DFT results

| Crystal | Symmetry | System | Theory | Energy change on hydrolysis to give NH3 [eV per H₂O] |
|---|---|---|---|---|
| Sc2(CN2)3 | R-3c | anion: N | r2SCAN meta-GGA | -1.68 |
| Hf5ZrN6 | C2/m | anion: N | r2SCAN meta-GGA | -1.79 |